Calculated properties

According to r2SCAN meta-GGA, a (11-20) slab of Al2 Ga3 P3 Sb2 (R3m) (4.0 Å thick) has an average nearest-neighbor distance ⟨dNN⟩ of 2.355 Å, a z_max − z_min of the slab's atomic positions of 3.022 Å and a shortest nearest-neighbor distance of 2.280 Å.
According to HISS, a (100) slab of Cd2 F5 K1 (Immm) (7.0 Å thick) has a calculated energy band gap of 6.4 eV.
At the r2SCAN meta-GGA level, a (10-10) slab of Ni2 Si1 Zr1 (P63/mmc) (3.4 Å thick) shows an average nearest-neighbor distance ⟨dNN⟩ of 2.353 Å, a z_max − z_min of the slab's atomic positions of 2.157 Å and a shortest nearest-neighbor distance of 2.340 Å.
At the DFT (PBEsol) level, Ag3 Fe5 Ni1 Pt1 (Pmm2) shows a V/N of 13 Å³/atom.
According to HISS, a (100) slab of Ca1 Fe1 Mn1 Si2 (I-4m2) (5.8 Å thick) (remark: doubtful: it includes the strain energy of another functional's geometry) has a surface energy per unit area of 1.2 J m-2.
At the MACE-MPA-0 (machine-learned potential) level, Sb_i^{0} in Al3 As6 In5 Sb2 (P1) (32-atom simulation cell, with respect to the elemental phases) (remark: doubtful: the cell, or its vacuum, may be too small for this result) shows an energy of formation of 3.0 eV.
According to BEEF-vdW, a (100) slab of Cu1 P2 Pd7 (I4/mmm) (7.8 Å thick) has a work function Φ of 4.9 eV.
According to HSE06 hybrid DFT, Cd substituting for Al (site 2 of 3) in ScGa3Al3N7 (Cm) (1 in 9) has a calculated largest gap near EF of 2.471 eV, a calculated energy gap between occupied and unoccupied states of 1.071 eV, a total spin moment ms of the cell of 1 μB and a maximum atom-resolved spin moment of 0.563 μB.